compound; case; method; closest H(molecule)···C(sheet) contact [Å]; longest N-H bond length in the molecule [Å]; pore expansion (mean in-plane displacement of the nearest atoms away from the guest) [Å]; max. atomic displacement (sheet) [Å]; substrate deformation energy [eV]; net magnetic moment [μ_B]
one NH₃ molecule interacting with a free-standing graphene sheet with a naphthalene-shaped ten-atom vacancy whose 8 edge atoms are each bonded to one H atom; permeation TS; r²SCAN+rVV10; 2.51; 1.015; 0.11; 1.12; 0.18; 0.00